First-principles data

## ordered Hf$_{0.5}$Ti$_{0.5}$O$_2$ in P321
PBEsol0 results
calculated bandgap: 5.86 eV
experiment: Hf0.5Ti0.5O2 (orthorhombic, Pbcn): optical gap = 3.42 eV (nanostructure, nanocrystalline sputtered film, allowed indirect transition, optical transmission)

## GaAlAsSb in R3m, neutral Sb vacancy, 28-atom cell, from the pure elements
PW91 results
remark: doubtful: it includes the strain energy of another functional's geometry
defect formation energy: 2.03 eV

## Fe$_3$MnNi$_2$ in P4/mmm
DFT-PBEsol results
remark: doubtful
cell parameter a: 2.452 Å
c lattice constant: 10.58 Å

## GaSeTeTl in P4/mbm
HSE06@PBE results
calculated bandgap: 0.95 eV

## SnGeSb4Te8 in Cm, sheet, 1 layer
HSE06@PBE results
remark: doubtful
ionization energy: 5.08 eV

## Ga6N3P2As in P1
DFT-PBE results
electronic density of states near the Fermi level (within about 0.4 eV): 0.050 states/eV per atom

## TiNiGe2 in Pmn21
DFT-PBEsol results
cell parameter a: 3.872 Å
b: 5.763 Å
c lattice constant: 5.131 Å
density ρ: 7.303 g cm⁻³
average nearest-neighbor distance: 2.443 Å
minimum atomic pair distance r$_{min}$: 2.402 Å

## SbScSe$_2$Te in R3m, 2D sheet, 1 layer
PBE+D3(BJ) results
remark: doubtful
E$_{vac}$ − E$_{CBM}$: 4.79 eV